DFT results

HfTiZn2 (space group P4mm, No. 99) | PBEsol | formation enthalpy -0.2 eV/atom
FeGa2Al6 (space group P-62m) | AM05 | magnetic moment per atom 0.0 Bohr magnetons per atom
Fe3PdC (space group Pm-3m, No. 221) | rVV10 | density of states within about 0.2 eV of the Fermi energy 1.163 states/eV per atom | spin polarization near the Fermi level -32.99 % | maximum local spin moment 2.106 μB
MoWC2 (space group P63/mmc) | r2SCAN | average volume per atom 10 Å^3/atom